r²SCAN on HSE06 geometries gives a Ba(Zr) center in monoclinic zirconium oxide (space group No. 14) (charge -1, spin 1/2, about C1 symmetry, nucleus: Zr with 7 O at 1.99 to 2.36 Å, 2.29 Å from the atom with the most spin) (remark: this charge is never the stable one; the isotropic part is numerically unsure by about 3 MHz; the isotropic part lacks core polarization; in a test radical the isotropic part was over 25% off the all-electron value) a ⁹¹Zr Fermi contact term A_iso of 11.4 MHz.